Compound & Symmetry & Case & Method & Remark & Quadrupole coupling eQVzz/h of ⁹¹Zr [MHz] & Net spin on the atom (in its Voronoi cell) [electrons] \\
\hline
monoclinic ZrO₂ & P2₁/c, No. 14 & C_O center, charge +2, spin 1, on the O site with 3 Zr at a mean 2.09 Å, about C1 symmetry, nucleus: Zr with 6 O at 2.03 to 2.32 Å and 1 C at 2.44 Å, 2.44 Å from the atom with the most spin & r²SCAN on HSE06 geometries & this charge is never the stable one; the ground state is unsure & -34.6 & 0.081 \\